r2SCAN+rVV10 predicts that a 2D form of Te₂As₂S (2L, parallel orientation, Te eclipsing Te) has an electron affinity of 3.9 eV.

HISS gives a 2D form of GeP an electron affinity of 4.2 eV.

HISS predicts that a sheet of BSe (two layers, turned 180°, Se over a hollow) has an electron affinity of 2.6 eV.

HSE06+D3 predicts that a sheet of MgSnSi2O6 (remark: doubtful) has an electron affinity of 0.7 eV.

TASK predicts that a sheet of VSe2H has an electron affinity of 4.1 eV.

r2SCAN+D4 predicts that a 2D form of Po₂Bi₂S (bilayer, parallel stacking, Po over S) has an electron affinity of 4.4 eV.

HSE06+D3 predicts that a sheet of GaAlSeS (two layers, parallel, Se over Se) (remark: doubtful) has an electron affinity of 3.2 eV.

HSE06+D3 gives a 2D form of CaMgSbI (bilayer, parallel stacking, I over Ca) an electron affinity of 3.5 eV.

DFT-LDA predicts that a 2D form of SnAt₂ (bilayer, parallel stacking, At over Sn) has an electron affinity of 4.2 eV.

r2SCAN+rVV10 predicts that a 2D form of SnZnS₂ (remark: doubtful) has an electron affinity of 3.2 eV.

BEEF-vdW predicts that a sheet of GaTeSiAs (remark: doubtful) has an electron affinity of 4.4 eV.

HSE06@PBE predicts that a 2D form of In₂SeS (bilayer, parallel stacking, S over Se) (remark: doubtful) has an electron affinity of 4.1 eV.

HSE06+D3 gives a 2D form of Sb₂SSe₂ (2L, parallel orientation, Se eclipsing Se) an electron affinity of 4.8 eV.

DFT (PBEsol) gives a 2D form of HfSSe (bilayer, parallel stacking, Se over Hf) (remark: doubtful) an electron affinity of 5.2 eV.

HSE06@PBE predicts that a 2D form of CdBr₂ (2L, parallel orientation, Br eclipsing Br) has an electron affinity of 3.7 eV.

r2SCAN+D4 gives a 2D form of SiS₂ (untwisted bilayer, S over a subsurface S site of the other layer) an electron affinity of 5.0 eV.

TASK predicts that a 2D form of Sb₂S₂Te (2L, parallel orientation, S eclipsing S) has an electron affinity of 4.4 eV.

rev-vdW-DF2 gives a 2D form of CaTlSCl (bilayer, 180° twist, Tl on top of S) (remark: doubtful) an electron affinity of 6.3 eV.

vdW-DF3-opt2 gives a 2D form of SiP (2L, parallel orientation, P eclipsing P) an electron affinity of 4.7 eV.

HSE06+D3 predicts that a sheet of Ca2In2S5 (two layers, parallel, S over a deeper S) has an electron affinity of 4.5 eV.

r2SCAN+D3(BJ) gives a 2D form of NiO₂ (untwisted bilayer, O over a subsurface O site of the other layer) an electron affinity of 7.0 eV.

r2SCAN+D3(BJ) predicts that a sheet of GaSe (two layers, turned 180°, Se over a deeper Se) has an electron affinity of 3.8 eV.

MS0 gives a 2D form of Mg₂Ga₂S₅ (bilayer, parallel stacking, S over Ga) an electron affinity of 3.8 eV.

r2SCAN meta-GGA gives a sheet of Ga2TeSe (two layers, turned 180°, Se over Ga) (remark: doubtful) an electron affinity of 3.7 eV.